Computed values

compound, symmetry, theory, remark, E_f [eV atom⁻¹]
tetragonal PtLa2O4, "I4/mmm, no. 139", MACE-MPA-0 (machine-learned potential), -, -2.7
2H-WSSe, "P63mc, no. 186", r2SCAN meta-GGA, doubtful: it includes the strain energy of another functional's geometry, -0.8
orthorhombic CoEu2C4, "Ibam, no. 72", PBE+U, -, 0.0
tetragonal TiSiC2, "P-4m2, no. 115", DFT (PBE), -, -0.1